DFT results

r²SCAN gives Na4Cd3PuO8 (R-3m, #166) a magnetic moment at the Pu site of 2.15 Bohr magnetons.
r²SCAN predicts that LuPd5As (P4/mmm, #123) has an atomic volume of 16.6 A^3/atom.
r²SCAN gives La2YScO6 (P2_1/c, #14) a m_h at 11° to [100] of 2.6 m0, a b-axis hole mass m_h,b of 3.1 m0 and a m_h at 11° to the (001) plane normal of 4.1 m0.
r2SCAN with spin–orbit coupling predicts that C16H15FN4O (P-1, #2) has a spin-orbit-induced spin splitting in the valence band of 0.00 meV, a spin-splitting coefficient α_VB of 0.00 eV Å, a spin splitting Δ_CB of 0.00 meV and a spin-splitting strength α in the conduction band of 0.00 eV Å.
r²SCAN predicts that C-type GaP3O9 (Cc, #9) has an electron DOS effective mass of 0.54 m0, an effective DOS N_c (T = 300 K) of 9.9e+18 cm⁻³, an energy separation to the next conduction band of 1.08 eV, a hole effective mass m_p* of 9.4 m0, a density of states effective mass of holes of 7.4 m0 and a 300 K effective density of valence-band states N_V of 5.1e+20 cm⁻³.
r2SCAN+rVV10 predicts that CaI2·8H2O (P-1) has a ⟨V_Bader⟩(Ca) of 11.7 Å³, a ⟨V_Bader⟩(O) of 17.7 Å³, a ⟨V_Bader⟩(H) of 2.4 Å³ and a ⟨V_Bader⟩(I) of 52.1 Å³.
r²SCAN predicts that CaLa2HfP4 (P2/m, #10) has a real relative permittivity (n² − k²) at 633 nm of 8.1 and an ε_2 at 633 nm of 10.
r2SCAN+rVV10 gives C10H8N4O2 (P-1) a C44 of 2.9 GPa, a C55 of 5.5 GPa, a C66 of 8.4 GPa, a C14 of 0.8 GPa, a C15 of 2.9 GPa and a C16 of -1.9 GPa.
r2SCAN+U predicts that Sr2MnHfO6 (I4/m, #87) has an ab-plane effective electron mass of 0.52 m0 and an electron m* (∥ c) of 1.4 m0.
r²SCAN gives Tl2NiPt3Se6 (P-3m1, #164) a formation energy per atom of -0.49 eV atom⁻¹.
r2SCAN+rVV10 gives MnRuSb6 (C2/m, #12) an atomic volume of 25.7 A^3/atom.
r2SCAN+rVV10 gives BaEuI2Br2 (P2/c, #13) a magnetic moment at the Eu site of 6.91 Bohr magnetons.